ditungsten nitride (I4_1/amd) / RPBE on rescaled r2SCAN geometries (remark: not checked against measurements) / area-normalized bulk ballistic conductance G_bal/A along [1-1-1] at 300 K 0.817 ×10¹⁵ S/m²